Computed values

Within DFT-PBEsol, a neutral interstitial O atom in Sn$_{2}$S$_{3}$Te (Ima2) (calculated in a cell of 24 atoms) is found to have a N(E) within ~0.4 eV of E$_{F}$ of 0.157 states/eV per atom. Within DFT-r2SCAN, CaHg (Cmmm) (ε$_{biaxial}$ = +1%, strain plane (110)) is found to have a N(E) within ~0.4 eV of E$_{F}$ of 0.560 states/eV per atom. Within PW91, In-site Cd (site 2 of 5) in Ag$_{4}$In$_{7}$Bi (Amm2) (14.3% Cd doping) (remark: doubtful) is found to have a N(E) within ~0.4 eV of E$_{F}$ of 0.374 states/eV per atom. Te-site Br in TaTeF$_{2}$ (P4/mmm) (substitution level 1/8) was studied in DFT-PBEsol, where its N(E) within ~0.4 eV of E$_{F}$ equals 0.555 states/eV per atom. Within DFT (LDA), Ag$_{5}$Bi (R32) is found to have a N(E) within ~0.4 eV of E$_{F}$ of 0.299 states/eV per atom. A neutral vacant Ta site in Ba$_{2}$ZrTaO$_{6}$ (Fm-3m) (calculated in a cell of 40 atoms) was studied in DFT-PBEsol (remark: doubtful), where its N(E) within ~0.4 eV of E$_{F}$ equals 0.112 states/eV per atom. Within DFT-PBE, O-site P (site 2 of 2) in CaCo$_{4}$O$_{8}$ (R-3m) (substitution level 1/16) is found to have a N(E) within ~0.4 eV of E$_{F}$ of 0.586 states/eV per atom, a spin polarization near E$_{F}$ of -26.42 %, a total spin moment per cell of 2.43 μ_B and a largest on-site spin moment of 0.374 μ_B. Ni$_{3}$CuAl$_{4}$ (Cmmm) was studied in DFT (LDA), where its N(E) within ~0.4 eV of E$_{F}$ equals 0.312 states/eV per atom. Within rSCAN, Ti$_{3}$Co$_{3}$GeSi$_{2}$ (P31m) is found to have a N(E) within ~0.4 eV of E$_{F}$ of 0.655 states/eV per atom. S-site P (next to 1 Ta and 2 W) in a sheet of TaWMoS$_{6}$ (substitution level 1/30) was studied in DFT-r2SCAN, where its N(E) within ~0.4 eV of E$_{F}$ equals 0.300 states/eV per atom. Within DFT-PBE, 1T'-molybdenum ditelluride is found to have a N(E) within ~0.4 eV of E$_{F}$ of 0.355 states/eV per atom. Cd-site Pb in TiCd (P4/nmm) (25% Pb doping) was studied in DFT-PBEsol, where its N(E) within ~0.4 eV of E$_{F}$ equals 0.723 states/eV per atom. PdNiSi2 (P21/m) was studied in DFT-PBE, where its N(E) within ~0.4 eV of E$_{F}$ equals 0.321 states/eV per atom. NbVC$_{2}$ (R-3m) was studied in DFT-PBEsol, where its N(E) within ~0.4 eV of E$_{F}$ equals 0.444 states/eV per atom. Within GFN1-xTB (tight binding), Si$_{3}$C (P-4m2) is found to have a N(E) within ~0.4 eV of E$_{F}$ of 0.108 states/eV per atom. Within DFT-PBEsol, Fe-site Zn in FeCoB (Fmmm) (substitution level 1/12) is found to have a N(E) within ~0.4 eV of E$_{F}$ of 0.876 states/eV per atom, a spin polarization near E$_{F}$ of -28.47 %, a total spin moment per cell of 29.73 μ_B and a largest on-site spin moment of 1.821 μ_B. Within DFT-r2SCAN, W-site Zr in WMo$_{2}$ (P-3m1) (16.7% Zr doping) is found to have a N(E) within ~0.4 eV of E$_{F}$ of 0.496 states/eV per atom. Within DFT-r2SCAN, a substitutional Zn atom in cobalt (Co) (Fm-3m) (substitution level 1/27) is found to have a N(E) within ~0.4 eV of E$_{F}$ of 0.736 states/eV per atom, a spin polarization near E$_{F}$ of -63.30 %, a total spin moment per cell of 46.76 μ_B and a largest on-site spin moment of 1.877 μ_B. Within r2SCAN+rVV10, a neutral vacant Te site (site 4 of 4) in Mo$_{3}$ReTe$_{8}$ (Pmm2) (calculated in a cell of 24 atoms) is found to have a N(E) within ~0.4 eV of E$_{F}$ of 0.348 states/eV per atom. rock-salt vanadium monoxide was studied in DFT-PBEsol, where its N(E) within ~0.4 eV of E$_{F}$ equals 1.169 states/eV per atom. C-site P in TiCrC$_{2}$ (R-3m) (substitution level 1/14) was studied in DFT-PBE, where its N(E) within ~0.4 eV of E$_{F}$ equals 0.544 states/eV per atom and its largest on-site spin moment equals 0.008 μ_B. Within DFT-r2SCAN, Sc substituting for Ta in 1T-TaS2 (P-3m1) (25% Sc) is found to have a N(E) within ~0.4 eV of E$_{F}$ of 0.327 states/eV per atom. Within DFT-PBE, NbPt$_{2}$Al$_{3}$ (Pmc2$_{1}$) is found to have a N(E) within ~0.4 eV of E$_{F}$ of 0.463 states/eV per atom. Se-site As (site 4 of 4) in WHf$_{3}$Se$_{8}$ (Pmm2) (substitution level 1/16) was studied in rVV10, where its N(E) within ~0.4 eV of E$_{F}$ equals 0.447 states/eV per atom.